Calculated properties

Calculations on FeBi$_2$SnO$_6$ (space group R3, #146) with SevenNet-0 (machine-learned potential) yield a lowest q = 0 optical phonon frequency ν$_{opt}$ (minus sign if imaginary) of 75.13 1/cm.